First-principles data

Within DFT-LDA, Li substituting for Mg (site 1 of 7) in BaMg14Ga in Amm2 (1 in 28) is found to have a ΔE<sub>sub</sub> of -0.16 eV.